1. tetragonal AlAsS4 (I-4): GGA-PBEsol electron band mass 0.62 m_0
2. orthorhombic SrNiIn4 (Cmcm), (110) facet, 12.9 Å film: r²SCAN average distance from each atom to its closest neighbor 2.796 angstrom, extent of the slab's atomic coordinates along the surface normal 11.90 angstrom, minimum atomic pair distance r_min 2.530 angstrom
3. tetragonal CrAu12In3 (P4/mmm), V_Au (q = 0) center (site 4 of 5), 32-atom cell, from the pure elements: SevenNet-0 (machine-learned potential) E_f 0.29 eV
4. Sr3YZn4 (P4/mmm), (110) surface, 5.3 Å film: GGA-PBEsol (remark: doubtful) electronic DOS in a window of about ±0.2 eV centered on the Fermi energy 0.822 states/eV per atom
5. NiAs-type SnCu, Pd_Sn center, 25% Pd: r²SCAN electronic DOS in a window of about ±0.4 eV centered on the Fermi energy 0.425 states/eV per atom
6. tetragonal Fe2Ir2Mn2AlGa (P-4m2): GGA-PBEsol mixing energy relative to FeIrMnGa and FeIrMnAl in the F-43m structure -1.798 meV atom⁻¹
7. β-Y2NCl3: r²SCAN E_f -2.47 eV per atom
8. NiAs-type IrSn: PBEsol+SOC electronic DOS in a window of about ±0.4 eV centered on the Fermi energy 0.488 states/eV per atom
9. Sc6Ag5Cu (Immm), neutral Ag vacancy (next to 6 Ag and 8 Sc), 24-atom cell: HSE12s electronic DOS in a window of about ±0.4 eV centered on the Fermi energy 0.616 states/eV per atom
10. cubic perovskite KTaO3, Y_Ta center, 1 in 7: PET-OMat-S (machine-learned potential) ΔE_sub 3.01 eV
11. trigonal BaMg2PNO8 (P3): GGA-PBEsol ε_∞ (isotropic average) 2.610, directionally averaged long-wavelength refractive index 1.616, birefringence Δn (n_e − n_o) 0.002
12. CaInVF6 (P312), neutral O interstitial, 27-atom cell: r²SCAN total magnetization of the cell 4 μ_B, maximum local spin moment 1.507 μ_B
13. ilmenite-type ZnTiO3: HSE calculated maximum bandgap in the neighbourhood of the Fermi energy 4.863 eV, calculated energy separation between the highest filled and lowest empty states 4.863 eV [expt.: band gap = 3.1 eV]
14. orthorhombic CaCu2O3 (Pmmn), H_O center (4-fold site), 8.33% H: HSE electronic DOS in a window of about ±0.4 eV centered on the Fermi energy 0.178 states/eV per atom
15. MnCu3Te4 (P-43m), neutral O interstitial, 32-atom cell: HSE total magnetization of the cell 12.7 μ_B, maximum local spin moment 4.169 μ_B
16. rhombohedral V3Cr3Ge2 (R32), (10-10) facet, 7.5 Å film: HSEsol calculated energy band gap 0.00 eV
17. monoclinic PdNb2Te4Se2 (Cm): rVV10 electronic DOS in a window of about ±0.4 eV centered on the Fermi energy 0.312 states/eV per atom, mixing energy relative to PdNb2Se6 and PdNb2Te6 in the C2/m structure 0.265 meV atom⁻¹
18. monoclinic MoRu6 (C2/m), (001) facet, 11.9 Å film: HSE (remark: doubtful: it includes the strain energy of another functional's geometry) specific surface energy 3.01 J/m²
19. Ba2Pt2In (C2/c): GGA-PBEsol bulk modulus 61 GPa
20. tetragonal Ni4Cu3 (I4/mmm), (100) facet, 3.7 Å film: GGA-PBEsol calculated energy band gap 0.00 eV
21. rhombohedral Na2ScAgF6 (R3), Cl_F center (4-fold site), 1 in 24: r²SCAN calculated maximum bandgap in the neighbourhood of the Fermi energy 3.428 eV, calculated energy separation between the highest filled and lowest empty states 3.428 eV
22. orthorhombic Sr2PtCu3Ge4 (C222), Bi_Ge center (site 3 of 3), 1 in 12: SOGGA (remark: doubtful: it includes the strain energy of another functional's geometry) ΔE_sub 0.42 eV
23. TiTaMn, (110) thin film, about 11 Å thick, with Hf for the outermost Mn: r²SCAN E_vac − E_F 4.07 eV
24. BaIrNiCu (R3m): GGA-PBEsol bulk modulus 89 GPa